First-principles data

monoclinic ordered In0.5Ga0.5Bi (110) surface (space group #12), 8.5 Å thick
functional: DFT-HSE06
electron work function: 4.05 eV

cubic AuCa2Pd (110) surface (space group #225), 12.5 Å thick
functional: DFT-HSE06
electron work function: 2.81 eV

YFeGe2 (space group R-3m), (11-20) surface, 8.0 Å film
functional: DFT-HSE06
remark: not the ground state; doubtful
electron work function: 3.80 eV

tetragonal Al5NbNi2 (100) surface (space group #139), 5.9 Å thick
functional: DFT-HSE06
electron work function: 4.51 eV

Y3Pd2 (space group P4/mbm), (100) surface, 3.8 Å film
functional: HISS
electron work function: 3.10 eV

orthorhombic Ag5BaGa2 (010) surface (space group #71), 7.5 Å thick
functional: DFT-HSE06
electron work function: 3.50 eV

hexagonal CrIr3 (0001) surface (space group #194), 8.5 Å thick
functional: DFT-r2SCAN
electron work function: 5.23 eV

AlBaCu2, (10-10) surface slab, thickness ≈ 7 Å, indices referred to the ordered cell
functional: HSE12s
electron work function: 3.05 eV

rhombohedral Ti (11-20) surface (space group #166), 5.8 Å thick
functional: DFT (LDA)
electron work function: 3.27 eV
expt.: Ti (P63/mmc): work function 4.09 eV (mean of literature values)

hexagonal Pt3Si2Sr (10-10) surface (space group #194), 10.9 Å thick
functional: DFT-r2SCAN
electron work function: 4.26 eV

cubic MoZn3 (111) surface (space group #221), 6.6 Å thick
functional: DFT-r2SCAN
electron work function: 4.42 eV

MgScNi (space group Cmcm), (001) surface, 3.8 Å film
functional: DFT-r2SCAN
electron work function: 3.54 eV

tetragonal Rb (001) surface (space group #139), 21.3 Å thick
functional: DFT-HSE06
electron work function: 2.10 eV
expt.: Rb (Im-3m): work function 2.1 eV (photoelectric)

monoclinic NbTaTi3 (110) surface (space group #12), 12.8 Å thick
functional: BEEF-vdW
electron work function: 3.79 eV

Hf6MoAl (space group I4/mmm), (100) surface, 6.8 Å film
functional: DFT-PBEsol
electron work function: 4.19 eV

HfZrS2Te2 (space group P2/m), sheet, 2 layers
functional: optB88-vdW
electron work function: 5.18 eV

ScW (space group P4/nmm), (001) surface, 22.5 Å film
functional: DFT-HSE06
electron work function: 2.95 eV

cubic CoGa2Ru (110) surface (space group #225), 4.1 Å thick
functional: HSE12s
remark: doubtful
electron work function: 4.43 eV

ScTi4In5 (space group P4/mmm), (101) surface, 11.9 Å film
functional: DFT-PBEsol
electron work function: 3.76 eV

tetragonal CrMoTa4 (110) surface (space group #123), 11.2 Å thick
functional: vdW-DF3-opt1
electron work function: 4.81 eV

orthorhombic BNTi2 (001) surface (space group #63), 9.0 Å thick
functional: HISS
electron work function: 3.35 eV

trigonal NiPd (11-20) surface (space group #156), 7.9 Å thick
functional: HISS
electron work function: 4.49 eV

Nb2Ta8Zr, (001) surface slab, thickness ≈ 7 Å, indices referred to the ordered cell, V substituted for the outermost Ta
functional: DFT-HSE06
electron work function: 3.82 eV

Au2Cu2PdZn2, (001) surface slab, thickness ≈ 12 Å, indices referred to the ordered cell, Cd substituted for the outermost Au
functional: DFT-HSE06
electron work function: 3.92 eV

Sn2Te2Se (space group R-3m), sheet, 1 layer
functional: v2-sregTM
electron work function: 4.83 eV

trigonal Pt2RuSc3 (10-10) surface (space group #164), 3.9 Å thick
functional: DFT-HSE06
remark: doubtful
electron work function: 3.66 eV

cubic Te (111) surface (space group #221), 10.9 Å thick
functional: HSE12s+SOC
electron work function: 5.58 eV
expt.: Te (phase not stated): work function 4.95 eV (listed as electronic, not thermal, work function)

rhombohedral Ag2AlY4Zn (10-10) surface (space group #166), 5.8 Å thick
functional: BEEF-vdW
electron work function: 3.55 eV

monoclinic Au5CoIn4 (010) surface (space group #8), 4.4 Å thick
functional: DFT-PBEsol
electron work function: 4.51 eV

trigonal Rh3Y2Zr (10-10) surface (space group #164), 8.2 Å thick
functional: DFT-PBEsol
electron work function: 3.04 eV

tetragonal GaMg8 (001) surface (space group #139), 6.6 Å thick
functional: DFT-PBEsol
electron work function: 3.56 eV

tetragonal CoTi2 (101) surface (space group #139), 11.3 Å thick
functional: DFT (LDA)
electron work function: 3.38 eV